| compound | space group | system | method | result |
|---|---|---|---|---|
| H1 In2 K5 Li1 N1 S5 | P1̄ | - | DFT-HSE06 | calculated smallest direct gap 3.36 eV; calculated E_g (with SOC) 3.34 eV |
| B1 Na1 O5 Si1 Zn1 | I4 | - | DFT-HSE06 | calculated smallest direct gap 5.25 eV |
| Mg₂Ni₂Ta₂O₉ (magnesium nickel tantalum oxide) | Pbcn | - | r2SCAN+U | ρ_calc 6.93 g/cm³; formation energy ΔE_cp relative to the most competing phases 19 meV per atom |
| double perovskite Ba₂MnMoO₆ | Fm3̄m | - | r2SCAN+U | net magnetic moment μ 0.0 μB/atom |
| Co₂CuTe (cobalt copper telluride) | P3̄m1 | (0001)-oriented surface, slab: large | learned potential, on a structure that it relaxed and DFT didn't | MLIP adsorption energy of H (MLIP-relaxed structure, no DFT relaxation) 1.36 eV; ML-potential ΔE_ads(CO) on the ML-relaxed, not DFT-relaxed, structure -0.09 eV; MLIP adsorption energy of H relative to that of CO (MLIP-relaxed structure, no DFT relaxation) 1.46 eV |
| Al2 Se1 Te2 | Cmc2₁ | - | optB88-vdW | net magnetic moment μ 0.0 μB/atom |
| F5 Mg1 Sb1 | P2₁/c | - | r2SCAN+U, scaled to measurement | E_em(Mn²⁺) from r²SCAN+U 2.08 eV |
| Ba₇Mg₂Au₁₀ intermetallic | Immm | - | DFT-r2SCAN | surface energy γ of the lowest-energy face in its most stable termination 0.35 J/m2 |
| GaAs | Pnnm | - | DFT-r2SCAN | net magnetic moment μ 0.0 μB/atom |
| CsMgAlS₃ (cesium magnesium aluminum sulfide) | C222₁ | - | DFT-HSE06 | calculated E_g 4.4 eV |
| CuBe₂AlTe₄ (copper beryllium aluminum telluride) | I4̄2m | - | r2SCAN+rVV10 | ρ_calc 5.20 g/cm³; formation energy ΔE_cp relative to the most competing phases 17 meV per atom; atomisation energy per atom 3.62 eV atom⁻¹ |
| Al₅Mo₇N₁₄ (aluminum molybdenum nitride) | Cmcm | - | DFT-r2SCAN | average volume per atom 10 Å^3/atom |